Formula & Symmetry & Case & Method & Result \\
\hline
monoclinic Mn3Al2Si & #12 & double counting: fixed, bands: r2scan, kelvin: 600 & r²SCAN+DMFT at 600 K with a fixed double counting, paramagnetic & energy gap from paramagnetic DMFT 0.0 eV; largest screened local moment along one axis from paramagnetic DMFT 2.20 Bohr magnetons; maximum DMFT instantaneous local moment √⟨m_z²⟩ 2.68 Bohr magnetons \\
Sr3LaZrNb3O12 & C2/c & double counting: following, bands: pbesol, kelvin: 600 & PBEsol+DMFT at 600 K, paramagnetic & energy gap from paramagnetic DMFT 0.0 eV; DMFT mass renormalization 1.53; electronic specific heat coefficient γ per formula unit from dynamical mean-field theory 32.3 mJ/(mol K²); largest screened local moment along one axis from paramagnetic DMFT 0.68 Bohr magnetons; maximum DMFT instantaneous local moment √⟨m_z²⟩ 1.68 Bohr magnetons \\